- fluorine-terminated m-HfO2(-111) with a F surface density of 18.3 nm⁻², reaction Hf(Me2amd)2* + F* + H(Me2amd)(g) → Hf(Me2amd)3* + HF(g) (Me2amd = N,N'-dimethylacetamidinate) at a top Hf atom (originally bonded to 6 F; already out on the surface, 6.3 Å from its lattice site), reconstructed surface, 1.31 nm² cell: HSE06-D3(BJ)//r2SCAN+rVV10 (remark: not checked against measurements; includes a rearrangement of the surface; the surface has many rebuilt forms, and lower ones may exist; the surface is metastable, as it has a lower form) reaction energy of the ligand's uptake 0.51 eV
- bare bixbyite In2O3(111), reaction In(OiPr)* + iPrOH(g) → In(OiPr)2* + H* (on O) at a top In atom (originally bonded to 5 O), 1.78 nm² cell: RPBE//r2SCAN+rVV10 (remark: not checked against measurements; a state may be metastable) reaction energy of the ligand's uptake 0.25 eV
- bare (110) surface of rutile TiO2, reaction Ti(dmae)* + Hdmae(g) → Ti(dmae)2* + H* (on O) (dmae = 2-dimethylaminoethoxide) at a top Ti atom (originally bonded to 5 O), 1.15 nm² surface cell: RPBE//r2SCAN+rVV10 (remark: not checked against measurements; a state may be metastable; crowded by its periodic images; sensitive to the slab's thickness) reaction energy of the ligand's uptake 1.41 eV
- (0001) surface of fluorinated α-Al2O3, 10.2 F atoms/nm², reaction Al* + F* + SiBr4(g) → AlBr* + SiFBr3(g) at a top Al atom (originally bonded to 3 F and 3 O), reconstructed surface, 1.37 nm² cell: ωB97M-V//r2SCAN+rVV10 (remark: not checked against measurements; the surface has many rebuilt forms, and lower ones may exist) reaction energy of the ligand's uptake -0.60 eV
- CuCl(110), reaction Cu(SMe2)* + SMe2(g) → Cu(SMe2)2* at a top Cu atom (originally bonded to 3 Cl), 1.60 nm² cell: RPBE//r2SCAN+rVV10 (remark: not checked against measurements; the whole slab distorted, so it may not be the real surface) reaction energy of the ligand's uptake 0.01 eV
- β-ZrF4(100) with one added ZrF4 unit, reaction Zr(CO)* + CO(g) → Zr(CO)2* at the added Zr atom (originally bonded to 6 F), 1.54 nm² cell: RPBE//r2SCAN+rVV10 (remark: not checked against measurements) reaction energy of the ligand's uptake 0.41 eV
- (11-20)-oriented α-AlF3, reaction Al(py)* + pyridine(g) → Al(py)2* (py = pyridine) at a top Al atom (originally bonded to 5 F), 1.39 nm² surface cell: rev-vdW-DF2//r2SCAN+rVV10 (remark: not checked against measurements; a state may be metastable) reaction energy of the ligand's uptake -1.33 eV
- bare (110) surface of rutile GeO2, reaction Ge(HCOO)3* + HCOOH(g) → Ge(HCOO)4* + H* (on O) at a top Ge atom (originally bonded to 5 O), 1.43 nm² surface cell: HSE06-D3(BJ)//r2SCAN+rVV10 (remark: not checked against measurements; a state may be metastable; sensitive to the slab's thickness) reaction energy of the ligand's uptake -0.39 eV
- GaN(0001), with three F for every four top Ga atoms, reaction Ga* + F* + C2H6(g) → Ga(C2H5)* + HF(g) at a top Ga atom (originally bonded to 3 N and 3 F), 1.40 nm² cell: HSE06-D3(BJ)//r2SCAN+rVV10 (remark: not checked against measurements; the polar slab has an unscreened field) reaction energy of the ligand's uptake 0.66 eV
- sixfold-coordinated site on ScF3(100), reaction Sc(NMe2)* + F* + HNMe2(g) → Sc(NMe2)2* + HF(g) at a top Sc atom (originally bonded to 6 F), 1.62 nm² surface cell: RPBE//r2SCAN+rVV10 (remark: not checked against measurements; a state may be metastable) reaction energy of the ligand's uptake 2.03 eV
- amorphous HfOF2 (a-HfOF2), reaction Hf* + NH3(g) → Hf(NH3)* at a top Hf atom (originally bonded to 6 F), 1.39 nm² surface cell: r2SCAN+rVV10 (remark: not checked against measurements; a state may be metastable; one site of one small amorphous model) reaction energy of the ligand's uptake -1.43 eV
- GaF3(01-12) with a single GaF3 unit added, reaction Ga(NH3)* + NH3(g) → Ga(NH3)2* at the added Ga atom (originally bonded to 6 F), 2.01 nm² surface cell: ωB97M-V//r2SCAN+rVV10 (remark: not checked against measurements; a state may be metastable) reaction energy of the ligand's uptake -1.70 eV
- SnF4(001) slab, reaction Sn(OCH3)* + F* + CH3OH(g) → Sn(OCH3)2* + HF(g) at a top Sn atom (originally bonded to 6 F), 1.65 nm² surface cell: ωB97M-V//r2SCAN+rVV10 (remark: not checked against measurements) reaction energy of the ligand's uptake 0.12 eV
- a-SiO2, 1.4 free OH per square nanometre, reaction Si(acnac)2* + Hacnac(g) → Si(acnac)3* + H* (on O) (acnac = 4-iminopent-2-en-2-olate) at a top Si atom (originally bonded to 4 O), 1.45 nm² surface cell: r2SCAN+rVV10 (remark: not checked against measurements; a state is an ion pair, not a neutral adsorbed molecule; a state may be metastable; another Si also takes a fifth neighbour, which the equation doesn't show; crowded by its periodic images; one patch of a glass that a learned potential made; the site is in a strained three-membered ring; the surface is metastable, as it has a lower form) reaction energy of the ligand's uptake -1.52 eV
- β-ZrF4(100) surface, reaction Zr* + F* + iPrOH(g) → Zr(OiPr)* + HF(g) at a top Zr atom (originally bonded to 6 F), 1.54 nm² surface cell: r2SCAN+rVV10 (remark: not checked against measurements) reaction energy of the ligand's uptake -0.18 eV
- fivefold-coordinated site on FeF3(01-12), reaction Fe(acac)2* + F* + Hacac(g) → Fe(acac)3* + HF(g) at a top Fe atom (originally bonded to 5 F), 1.33 nm² surface cell: rev-vdW-DF2//r2SCAN+rVV10 (remark: not checked against measurements; a state may be metastable; crowded by its periodic images) reaction energy of the ligand's uptake 1.16 eV